methylated amorphous SiO2 with 2.8 × 10¹⁴ Si-CH3/cm² and 1.4 × 10¹⁴ OH/cm² (SiOCH model), reaction O-H* + Ru(tmm)(CO)3 → O-Ru(CO)3(tmm·H)* (Ru(tmm)(CO)3 = tricarbonyl(trimethylenemethane)ruthenium) at a full inhibitor layer of bis(dimethylamino)dimethylsilane (bound by SiMe2(NMe2)2 + H* → SiC4H12N* + C2H7N; 0.7 per nm²), 1.45 nm² supercell by r2SCAN+rVV10 (remark: one patch of a glass that a learned potential made; the slab may have a lower form) -> reacting H-C distance at the transition state 1.50 Å, reacting Ru-O distance at the transition state 2.28 Å, reacting O-H distance at the transition state 1.14 Å, reacting Ru-C distance at the transition state 3.33 Å